α-cristobalite SiO₂(101) surface with 4.9 single silanols/nm², etch step (*O)2SiF2 + FNO(g) → (*O)SiF3 + *ONO (FNO breaking the Si-O back bond; once the site has reacted with 1 HF), 1.63 nm² surface cell; transition-state theory on HSE06-D3(BJ)//r²SCAN+rVV10 with a CCSD(T) cluster correction (remark: r2SCAN+rVV10 missed its lab check on barriers; a lower path may exist); log10 of the rate of passage through the TS in s⁻¹ per free site from the gas-phase reactant at 1 Torr and 25 °C: -4.2; log10 of the rate of passage through the TS in s⁻¹ per free site from the gas-phase reactant at 1 Torr and 250 °C: -1.9; log10 of the rate of passage through the TS in s⁻¹ per free site from the gas-phase reactant at 1 Torr and 600 °C: -0.5; log10 of the forward rate constant (s⁻¹) at 25 °C, starting from the adsorbed reactant: -0.4; log10 of the forward rate constant (s⁻¹) at 250 °C, starting from the adsorbed reactant: 4.7; log10 of the forward rate constant (s⁻¹) at 600 °C, starting from the adsorbed reactant: 7.4